Calculated properties

FLi (Fm-3m), in tension along [111], other stresses relaxed
functional: r2SCAN meta-GGA
remark: past the first instability in r2SCAN
frequency of the softest non-translational phonon mode in a small supercell under 17.5% tensile strain (negative values denote imaginary modes): 1.08 THz
frequency of the softest non-translational phonon mode in a small supercell under 20% tensile strain (negative values denote imaginary modes): -2.49 THz
frequency of the softest non-translational phonon mode in a small supercell under 22.5% tensile strain (negative values denote imaginary modes): -4.53 THz
frequency of the softest non-translational phonon mode in a small supercell under 25% tensile strain (negative values denote imaginary modes): -5.47 THz
frequency of the softest non-translational phonon mode in a small supercell under 40% tensile strain (negative values denote imaginary modes): -9.92 THz

AsIn (F-43m), in shear on (111) along [11-2], other stresses relaxed
functional: r2SCAN meta-GGA
lowest phonon frequency on a small supercell's q-grid at shear strain γ = 31.5% (zone-center acoustic modes omitted, negative for an unstable mode): 0.84 THz

OZn (P63mc), wurtzite structure, in uniaxial strain normal to (0001), lateral lattice held
functional: r2SCAN meta-GGA
frequency of the softest non-translational phonon mode in a small supercell under 12% tensile strain (negative values denote imaginary modes): 2.21 THz

Rh2Si (Pnma), Co2Si-type structure, axes b < a < c, in shear on (010) along [100], other stresses relaxed
functional: r2SCAN meta-GGA
lowest zone-center optical phonon frequency at 12.2% shear strain (negative if imaginary): 2.31 THz